First-principles data

At the r²SCAN level, monoclinic ZnNi3Co [No. 11] shows a μ0M of 0.69 T and a Fermi-level spin polarization of -61 %.
At the r²SCAN level, cubic Ni4MgPr [No. 216] shows a free-carrier plasma energy without interband screening of 3.29 eV, a lowest-energy plasmon of 10.79 eV, a plasmonic figure of merit −ε′/ε″ at 633 nm of 0.54, a solar absorptivity of the opaque material of 39 %, a T_vis of a 10 nm film of 28 % and an average interband ε₂ between 800 and 2500 nm of 49.
According to r2SCAN+U, monoclinic V2P5O16 [No. 13] has a C11 of 111 GPa, a C12 of 21.6 GPa, a C13 of -1.5 GPa, a C22 of 97.2 GPa, a C23 of 8.2 GPa and a C33 of 127 GPa.
At the r²SCAN level, tetragonal GaCoMg2Sr [No. 123] shows an enthalpy of formation of -0.09 eV per atom.
According to r²SCAN, tetragonal RuBaGe3 [No. 107] has a spectral reflectance R(λ) at 450 nm of 38 %, a spectral reflectance R(λ) at 550 nm of 53 %, a spectral reflectance R(λ) at 633 nm of 63 % and a spectral reflectance R(λ) at 650 nm of 63 %.
At the r²SCAN level, monoclinic AuLa4O7 [No. 12] shows a CIELAB lightness L* of 43, a CIELAB a* of -3, a CIELAB yellow-blue coordinate b* of -5 and a chroma C* of 5.
According to r2SCAN+rVV10, Mg4TeSe2S [P-4m2] has a bulk-to-shear modulus ratio of 3.04, a speed of longitudinal sound waves of 4.70 km s⁻¹, a transverse wave speed cT of 2.25 km s⁻¹, a mean sound velocity vm of 2.53 km s⁻¹, a Debye temperature of 251 K and a glass limit of κ_lat of 0.57 W/(m K).
At the r²SCAN level, monoclinic Ti6CO2N3 [No. 12] shows a number of electrons in occupied 2p states per N atom of 4.2 and a centre of gravity of the occupied N 2p states with respect to the Fermi energy of -5.86 eV.
At the r²SCAN level, hexagonal AlPt2Mg3Y3 [No. 189] shows an ε2^inter(3 eV) of 8.9 and an ε2^inter(5 eV) of 6.3.
According to r²SCAN, tetragonal RuCo2W [No. 123] has a N(EF) with SOC of 0.52 per eV per atom and an atomization energy per atom with SOC of 5.64 eV per atom.
According to r2SCAN+rVV10, triclinic C14H12Co3N2O12 [No. 2] has a ΔE_hull of 161 meV atom⁻¹, a cohesive energy of the solid of 5.17 eV per atom and a calculated density of 2.44 g/cm³.
According to r2SCAN+rVV10, tetragonal InCaTe2 [No. 123] has a Ca–Te nearest-neighbor distance of 3.12 Å and an In–Te nearest-neighbor distance of 3.12 Å.
At the r²SCAN level, trigonal NpPtMgO6 [No. 163] shows a mean net atomic charge of Mg from Bader analysis of 1.78 e, a mean net atomic charge of Pt from Bader analysis of 1.61 e, a mean net atomic charge of Np from Bader analysis of 2.77 e and a mean net atomic charge of O from Bader analysis of -1.03 e.
At the r2SCAN+U+rVV10 level, triclinic C8H18N2O12Se2V2 [No. 2] shows a me* of 31.00 m0.
At the r²SCAN level, monoclinic SnBaGeO5 [No. 15] shows a mean atomic volume of 14.4 Å^3/atom.
According to r2SCAN+rVV10, orthorhombic Fr2PoS2 [No. 36] has a mean atoms-in-molecules (AIM) basin volume for Fr of 41.4 Å3, a mean atoms-in-molecules (AIM) basin volume for Po of 35.9 Å3 and a mean atoms-in-molecules (AIM) basin volume for S of 32.8 Å3.